Computed values

formula & case & functional & remark & energy of the initial state relative to the neutral dangling bond alone, H2 in the gas and a hole at the valence edge of 4H-SiC [eV] & energy of the transition state relative to the neutral dangling bond alone, H2 in the gas and a hole at the valence edge of 4H-SiC [eV] & energy of the final state relative to the neutral dangling bond alone, H2 in the gas and a hole at the valence edge of 4H-SiC [eV] \\
\hline
Si dangling bond with threefold C back-bonding near the nitrided SiO$_2$/4H-SiC interfaces on the polar c-plane faces & 0.7 Å into the 4H-SiC from interface 1, the Si face, (0001), of 4H-SiC against nitrided SiO2, total charge +1, reaction: Si-H + H in a bond of the channel → bare Si + H2 & DFT (r2SCAN) & one path at one site in one model; the bonds that change differ from those named; the same calculation in HSE06 missed its lab check & -0.74 & -0.14 & -1.24 \\